First-principles data

(0001)-oriented α-Al₂O₃ with a hydroxylated surface, 15.3 bridge-bonded OH per nm², reaction O-H* + O-AlBr2* → (O)2AlBr* + HBr (later ligand exchange; following O-H* + AlBr3 → O-AlBr2* + HBr; the grafted Al is bonded to one O and two OH of the surface), in-plane supercell area 1.37 nm²
functional: r2SCAN+rVV10
remark: not checked against measurements
reaction energy including product desorption: 0.80 eV
surface reaction energy excluding product desorption: 0.37 eV
E_des (product): 0.43 eV

ordered AlSb₀.₅As₀.₅ (P4̄m2), Oᵢ, ordered phase of the alloy
functional: r2SCAN+rVV10 with HSE06 band edges
remark: a lower state may be missing; spin-orbit coupling matters here, and is left out
(−1/−2) thermodynamic transition level above the valence band edge: 0.91 eV
(−1/−2) thermodynamic transition level below the conduction band edge: 0.43 eV

baddeleyite-type hafnium oxide, Nb_Hf–C_O pair, charge 0, spin 1/2, on the O site with 4 Hf at a mean 2.20 Å, about C1 symmetry, nucleus: Hf with 6 O at 2.03 to 2.28 Å and 1 C at 2.26 Å, 2.26 Å from the atom with the most spin
functional: DD-PBE0 on HSE06 geometries
remark: hardly checked against measurements for such a metal; this charge is never the stable one; the isotropic part lacks core polarization
A_iso(¹⁷⁷Hf): 29.4 MHz
¹⁷⁷Hf anisotropic hyperfine parameter b (A∥ = a + 2b): 4.46 MHz

fluorinated monoclinic ZrO2(-111), with 18.0 F per nm², reaction Zr(C2H5)3* + F* + C2H6(g) → Zr(C2H5)4* + HF(g) at a top Zr atom (originally bonded to 6 F; already out on the surface, 6.4 Å from its lattice site), in a rebuilt form of the surface, 1.33 nm² cell
functional: rev-vdW-DF2//r2SCAN+rVV10
remark: not checked against measurements; includes a rearrangement of the surface; the surface has many rebuilt forms, and lower ones may exist; the surface is metastable, as it has a lower form
ΔE of ligand uptake: 2.96 eV

Ni₃Al (trinickel aluminide) (Pm3̄m), V_Ni–N complex, N coordinated by 5 Ni, vacancy formation energy included, N referenced to gas-phase N₂ and removed Ni to elemental Ni
functional: r2SCAN+rVV10 on rescaled r2SCAN geometries
remark: not checked against measurements; run without spin, though r2SCAN would give the crystal moments
solution energy without ZPE correction: 0.93 eV
heat of solution with the ZPE correction calculated in r2SCAN: 0.97 eV

wurtzite AlN co-doped with Ca (16.7% of cation sites) and Zr (16.7% of cation sites), biaxially strained (0%) (0001) film, single Al₃₂Ca₈Zr₈N₄₈ SQS, coherent polarization reversal through the layered hexagonal phase
functional: DFT-LDA
remark: the same calculation in r2SCAN+rVV10 missed its lab check; real films switch at far lower fields
intrinsic coercive field for forward switching, from the steepest slope of the energy path: 24.7 MV/cm
intrinsic Ec from the steepest slope of the path (backward): 24.9 MV/cm

Ni (nickel) (Fm3̄m), step edge parallel to [010] between (100) terraces, non-reconstructed (301) vicinal slab, 1 ML step height, 5.2 Å terrace width
functional: DFT (PBEsol)
decrease in step formation energy per step period upon structural relaxation: 53 meV
excess broken bonds over the flat terrace per repeat unit of the step edge (bond length ≤ 2.94 Å): 2
period along the step edge: 3.46 Å
step height: 1.73 Å

Ti_In-H complex near the a-HfO₂/a-In₂O₃ interface, 3.0 Å deep in a-In₂O₃, measured from interface 1
functional: HSE06 hybrid DFT
remark: one site in one model; its depth differs with its charge; not checked against measurements
energy released on binding a free H atom, with the Fermi level at the valence-band maximum of amorphous In₂O₃: 5.45 eV
dissociation energy for release of a free H atom, EF at midgap of a-In₂O₃: 4.43 eV

Co (cobalt) (P6₃/mmc), F at a vacancy trap site, FM, F with 9 Co neighbors, vacancy formation energy included, F chemical potential from HF/H₂
functional: RPBE
remark: not checked against measurements
solution energy without ZPE correction: 3.44 eV
ZPE-corrected solution energy: 3.36 eV

ZrCl₄ adsorbed on AlN(101̄0), with one F on each top Al and one H on each top N, non-dissociative adsorption, θ = 1.08 nm⁻²
functional: r2SCAN+rVV10
shortest bond from adsorbate Zr to surface F: 2.34 Å
shortest hydrogen bond donated by surface N-H groups, H···Cl distance: 2.42 Å
largest adsorption-induced change in Zr-Cl bond length: 0.120 Å

β-Si₃N₄(0001) slab with 6.0 NH₂ and 6.0 NH surface sites per nm², reaction N-SiH2(NHtBu)* + H → N-SiH2* + tBuNH2 (ligand's removal by a hydrogen atom; following N-H* + SiH2(NHtBu)2 → N-SiH2(NHtBu)* + tBuNH2; the grafted Si is bonded to one NH of the surface), A_cell = 1.50 nm²
functional: HSE06-D3(BJ)//r2SCAN+rVV10
remark: the saddle covers only part of the step
calculated energy gap of the thin slab including surface states at the reaction's saddle point: 1.16 eV

reaction Rh(acac)(cod)* → Rh(cod)* + acac* on Rh(111) precovered with 5.7 NH per nm², 1.57 nm² cell, acac: acetylacetonate, cod: 1,5-cyclooctadiene
functional: harmonic transition-state theory on r2SCAN+rVV10//rev-vdW-DF2
remark: the same calculation in rev-vdW-DF2 missed its lab check on clean surfaces' barriers; any barrier to entering the layer is left out; the slab's lower magnetic state isn't used; may be too fast, as any rise to the separated fragments isn't counted
log10 of the unblocked reaction probability per gas-surface encounter at 300 °C (no blocking by the layer): 0.0

[Ru(C₂H₃O₂)₂(OH)(H₂O)₃] in water, octahedral, doublet, ligand bound by 2 carboxyl O; ligand, in any protonation state: acetate
functional: B3LYP-D4/C-PCM with no outer waters
d(O–H) of the most positively charged hydrogen: 0.973 Å
vibrational ZPE: 503.7 kJ/mol
co-ordination number of the ruthenium centre: 6

(101) surface of α-cristobalite SiO₂ with 4.9 Q³ silanols/nm², band of the symmetric C-H stretch of CH3 bonded to Si (2 modes per cell) at the reacting site after the step O-H* + SiMe3(OEt) → O-SiMe2(OEt)* + CH4, 1.6 nm² per periodic cell
functional: rev-vdW-DF2
remark: the product may have lower forms
⟨d⟩ of the stretching bonds: 1.102 Å

MgO (magnesium oxide) (Fm3̄m), Ga_Mg–B_Mg pair, charge +1, spin 1/2, about Cs symmetry, nucleus: Mg with 6 O at 2.04 to 2.12 Å and 1 B at 2.53 Å, 2.53 Å from the atom with the most spin
functional: r2SCAN on HSE06 geometries
remark: this charge is never the stable one; the isotropic part lacks core polarization
isotropic hyperfine constant a(²⁵Mg): -4.04 MHz
anisotropic ²⁵Mg hyperfine coupling constant b (A∥ = a + 2b): -0.14 MHz

4H-SiC(0001̄):H (one H per top C atom) following adsorption of 2.0 O per square nanometre, 0.98 nm² slab cell
functional: r2SCAN+rVV10
remark: a rebuilt layer, which a real surface needn't reach; from a provisional projection; on the hexagonally stacked one of this polytype's two terraces
mean ICOHP of the O–Si bonds of added O with 1 C and 1 Si neighbors: -6.21 eV
mean Si–O bond order ICOBI for added O bonded to 1 C and 1 Si: 0.55
mean O-C ICOHP for added O bonded to 1 C and 1 Si: -11.60 eV
⟨ICOBI⟩_O–C bond order for added O with 1 C and 1 Si neighbours: 0.98

the gas-phase protolysis SiH2I2 + (CH3)2NNH2 → SiH2INHN(CH3)2 + HI
functional: PW6B95-D3(BJ)//ωB97X-D3(BJ)
H(products) − H(reactants) at 298 K: 11.8 kJ/mol

H-covered Ge(001)-2×1, reaction Ge2H6(g) + H* → GeH3* + GeH4(g) (exchange with a surface group; the molecule's Ge atom gives one of its own H atoms to the leaving group, and takes the surface's) at a surface Sn atom next to Ge, 2.56 nm² cell
functional: ωB97M-V//r2SCAN+rVV10
remark: not checked against measurements; a lower path may exist
Ea from the adsorbed state: 1.79 eV
TS energy vs. separated reactants: 1.32 eV
overall activation energy, largest rise from any state to a later one, with desorption included: 1.79 eV

IrO2 (P42/mnm), interstitial Ar, most stable site, Ar next to 6 O and 6 Ir
functional: r2SCAN meta-GGA
minimum Ar-O distance: 2.26 Å
minimum Ar-Ir distance: 2.36 Å
Ar offset from the nearest ideal O position: 1.64 Å

reaction Mo((CH3)3CN)2(N(CH3)2)2* → Mo((CH3)3CN)2(CH3NCH2)(N(CH3)2)* + H* on Si-terminated tetragonal MoSi2(112) precovered with 4.8 CH3 per nm², slab cell with a surface area of 1.65 nm²
functional: r2SCAN+rVV10//rev-vdW-DF2
remark: the same calculation in rev-vdW-DF2 missed its lab check on clean surfaces' barriers; the barrier may be too high, as the path starts above the reactants' lowest state; the surface itself rearranges; the layer rearranges into a higher form than its reference, and a lower one may exist; it binds differently on the clean surface
transition-state energy relative to that on the clean surface, both referenced to the gas phase: 3.31 eV

the aqueous conversion of [Cd(C6H6O7)(H2O)3] (distorted octahedral, singlet, ligand bound by 1 alcohol OH and 2 carboxyl O, protonated at carboxyl O and coordinated alcohol O) to [Cd(C6H6O7)(H2O)4] (octahedral, singlet, ligand bound by 2 carboxyl O, protonated at alcohol O and carboxyl O), balanced by liquid water; ligand, in any protonation state: citrate
functional: ωB97M-V/SMD//B3LYP-D4 with no outer waters
remark: not checked against measurements
ΔG°(25 °C): 17.8 kJ/mol

inward diffusion of N at the Al/Ni-terminated NiAl(110) surface, the most weakly bound atom of an adsorbed layer of 10.0 N atoms/nm² (7 per cell), with the others left on the surface, from its most stable site up to 2.15 Å deep to that 2.15 to 4.3 Å deep
functional: r2SCAN+rVV10 on rescaled rev-vdW-DF2 geometries
remark: not checked against measurements; the layer reconstructs the surface, and other reconstructions may be lower
overall activation energy (no ZPE): 0.40 eV

P vacancy-H complex in the near-interface region of coherent In₀.₅Ga₀.₅As on (001) InP, in the InP, 2.3 Å away from interface 1
functional: r2SCAN meta-GGA
remark: one site in one model; not checked against measurements
hydrogen binding energy (positive when bound, relative to the free atom) for a charge-conserving reaction at q = +2: 2.92 eV
hydrogen binding energy (positive when bound, relative to the free atom) for a charge-conserving reaction at q = +1: 1.96 eV
hydrogen binding energy (positive when bound, relative to the free atom) for a charge-conserving reaction at q = 0: 2.57 eV
hydrogen binding energy (positive when bound, relative to the free atom) for a charge-conserving reaction at q = -1: 2.10 eV
H binding energy Eb (free-atom reference, EF at the In₀.₅Ga₀.₅As VBM, positive = bound): 2.22 eV
H removal energy referenced to the free atom at EF = (Ec + Ev)/2 of In₀.₅Ga₀.₅As (positive if bound): 2.27 eV

ZnInGaO₄ (indium gallium zinc oxide) (R3m), Sb_Ga, ordered approximant, net defect charge +2 e
functional: PBEsol (partly with r2SCAN force constants) + T-matrix
remark: not checked against measurements; the defect's scattering is probably a little low; a charged defect's resonance can depend on the cell's size; the real, disordered material conducts heat much less well
lowest resonance frequency in phonon scattering from the phase shifts, including broad resonances: 3.9 THz